Crystal	Symmetry	Theory	Result
monoclinic ordered PbS0.9Se0.1	C2/m	r2SCAN+rVV10	calculated direct band gap 0.645 eV
hexagonal ordered InTe0.5Se0.5	P6_3mc	LDA	incompressibility 27 GPa
tetragonal BaNi2As2	I4/mmm	PBE	V/N 21 Å3/atom
Ca3ZnO4	Imm2	LDA	V/N 15 Å3/atom